First-principles data

[DFT-r2SCAN] rhombohedral Ir2CoPt (R3m), neutral iridium vacancy (VIr) (next to 9 Ir and 3 Pt), 36-site supercell: D(E) averaged from about 0.4 eV below to about 0.4 eV above EF = 1.077 states/eV per atom, spin polarization near the Fermi level = -17.14 %, M_tot per cell = 19.72 μB, largest atomic spin magnetic moment = 2.093 μB
[DFT-HSE06] orthorhombic CuIrGeS4 (Imma), neutral iridium-on-germanium antisite (IrGe), 28-site supercell (remark: doubtful): M_tot per cell = 0.000 μB, largest atomic spin magnetic moment = 0.000 μB
[DFT-r2SCAN] cubic UO2 (Fm-3m), neutral interstitial copper atom (Cu_i), O-rich environment, 24 atoms per supercell: ΔEf = 4.38 eV
[PET-OMAD-S (machine-learned potential)] GeS2 (Fdd2), (010) surface, 15.0 Å film: γ_surf = 0.26 J m⁻²